According to spin-polarised G₀W₀@r2SCAN, vanadium(II) oxide (VO) (No. 59) (start: r²SCAN) has a margin from the conduction edge up to the lowest empty d level by G0W0 from r2SCAN of 0.12 eV.